Simulation summary

clean iridium (111) surface, ordered monolayer of the phosphonic acid C10H6F17O3P (R-PO(OH)2 → RPO3H* + ½ H2, R = 1H,1H,2H,2H-perfluorodecyl), 2.24 molecules per nm², 1 per cell by BEEF-vdW on rev-vdW-DF2 geometries (remark: not checked against measurements) → Φ_bare 5.72 eV
adsorbate-free RuO2(110), ordered monolayer of the amine C4H11N (R-NH2 → RNH2*, R = butyl), 2.55 molecules per nm², 1 per cell by BEEF-vdW on rev-vdW-DF2 geometries (remark: not checked against measurements; r2SCAN+rVV10's magnetism here may be an artefact) → Φ_bare 5.78 eV
adsorbate-free TiN(100), ordered monolayer of the phosphonic acid C11H26NO3P (R-PO(OH)2 → RPO3H* + ½ H2, R = 11-aminoundecyl), 3.74 molecules per nm², 1 per cell by optB88-vdW on rev-vdW-DF2 geometries (remark: not checked against measurements; noisy by about 0.05 eV) → Φ_bare 3.20 eV
clean copper (100) surface, ordered monolayer of the carboxylic acid C13H10O2 (R-COOH → RCOO* + ½ H2, R = biphenyl-4-yl), 4.51 molecules per nm², 2 per cell by optB88-vdW on rev-vdW-DF2 geometries (remark: not checked against measurements; noisy by about 0.05 eV) → Φ_bare 4.83 eV
clean gold (111) surface, ordered monolayer of the amine C6H7N (R-NH2 → RNH2*, R = phenyl), 3.92 molecules per nm², 2 per cell by BEEF-vdW on rev-vdW-DF2 geometries (remark: not checked against measurements; without the herringbone reconstruction) → Φ_bare 5.39 eV
bare Al(111), ordered monolayer of the carboxylic acid C5H10O2 (R-COOH → RCOO* + ½ H2, R = butyl), 4.15 molecules per nm², 2 per cell by rev-vdW-DF2 (remark: not checked against measurements) → Φ_bare 4.23 eV
adsorbate-free TiC(100), ordered monolayer of the thiol C8H18S (R-SH → RS* + ½ H2, R = octyl), 4.29 molecules per nm², 2 per cell by optB88-vdW on rev-vdW-DF2 geometries (remark: not checked against measurements; noisy by about 0.05 eV) → Φ_bare 4.70 eV
bare WC(0001), ending in W, ordered monolayer of the carboxylic acid C11H5F17O2 (R-COOH → RCOO* + ½ H2, R = 1H,1H,2H,2H-perfluorodecyl), 2.28 molecules per nm², 1 per cell by BEEF-vdW on rev-vdW-DF2 geometries (remark: not checked against measurements) → Φ_bare 5.11 eV
bare Rh(111), ordered monolayer of the carboxylic acid C9H18O2 (R-COOH → RCOO* + ½ H2, R = octyl), 5.36 molecules per nm², 1 per cell by optB88-vdW on rev-vdW-DF2 geometries (remark: not checked against measurements; noisy by about 0.05 eV) → Φ_bare 5.46 eV